{"compound": "monoclinic HfO2", "space_group": "P2_1/c, #14", "system": "N_i, q = +2, point group C1", "method": "HSE06 at r2SCAN's lattice", "average distance between the defect N atom and 2 neighboring O atoms [Å]": 1.350}
{"compound": "monoclinic ZrO2", "space_group": "P21/c", "system": "Ga on Zr's site next to N on O's site, charge +2, at a 3-fold site of O, C1 symmetry", "method": "r²SCAN", "average distance between the defect N atom and 2 neighboring O atoms [Å]": 1.432, "net spin magnetic moment [μB]": 0}